crystal	symmetry	case	theory	result
Ni3PdGe2Si2	Pm, #6	-	GGA-PBE	energy of formation -0.4 eV/atom
VAuO2	R-3m, #166	ferromagnetic order	LDA (VWN)	density of states within about 0.4 eV of the Fermi level 0.564 states/eV per atom; spin polarisation near the Fermi level 38.61 %; largest spin moment on one atom 0.763 μB